DFT results

Crystal; Space group; Case; Functional; Remark; Result
F₆HfZn; No. 163; -; SevenNet-0 (machine-learned potential); -; lowest optical phonon frequency at Γ (imaginary shown as negative) 65.72 1/cm
AsLuPt₅; No. 123; -; PET-OMat-S (machine-learned potential); -; lowest optical phonon frequency at Γ (imaginary shown as negative) 76.25 1/cm
O₆SW; No. 65; -; MACE-MPA-0 (machine-learned potential); -; lowest optical phonon frequency at Γ (imaginary shown as negative) -479.9 1/cm
Ta3Nb4Ru6; R-3m; -; PET-OMat-S (machine-learned potential); -; lowest optical phonon frequency at Γ (imaginary shown as negative) 58.77 1/cm
Ca2MgAg4Ga3; P-4m2; -; PBEsol; -; lowest optical phonon frequency at Γ (imaginary shown as negative) 42.49 1/cm
Lu₂O₇TaY; No. 63; -; MACE-MPA-0 (machine-learned potential); -; lowest optical phonon frequency at Γ (imaginary shown as negative) -55.27 1/cm
PtCu3Al; Imm2; -; MACE-MPA-0 (machine-learned potential); -; lowest optical phonon frequency at Γ (imaginary shown as negative) 86.94 1/cm
BiRbSn; No. 186; -; LDA; -; lowest optical phonon frequency at Γ (imaginary shown as negative) 27.40 1/cm
CaPdPb4; Cmcm; -; PET-OMat-S (machine-learned potential); -; lowest optical phonon frequency at Γ (imaginary shown as negative) 19.37 1/cm
Ti4CoAg3; P4/mmm; -; PBEsol; doubtful: it relaxed to a cell whose proportions differ from the given one's by over 8%; lowest optical phonon frequency at Γ (imaginary shown as negative) 54.80 1/cm
CaPo₄Tl₂; No. 139; -; PET-MAD-S 1.6 (machine-learned potential); -; lowest optical phonon frequency at Γ (imaginary shown as negative) -28.92 1/cm
SeTe₂Ti₃; No. 155; -; r2SCAN; -; lowest optical phonon frequency at Γ (imaginary shown as negative) 126.4 1/cm
Au₂Ca₂Mg; No. 71; -; HSE06; -; lowest optical phonon frequency at Γ (imaginary shown as negative) 55.10 1/cm
C6H10N22O4; P-1; at 1.5 GPa; r²SCAN+D3(BJ); -; lowest optical phonon frequency at Γ (imaginary shown as negative) 59.13 1/cm
Au₄CoCu₃; No. 156; -; EAM (force field); -; lowest optical phonon frequency at Γ (imaginary shown as negative) 24.97 1/cm
Bi₂O₆U; No. 164; +1% biaxial strain in the (0001) plane; PBEsol; -; "lowest optical phonon frequency at Γ (imaginary shown as negative) 65.03 1/cm; average ε∞ 7.815; isotropically averaged refractive index n(λ → ∞) 2.796; refractive index difference ne − no -0.043"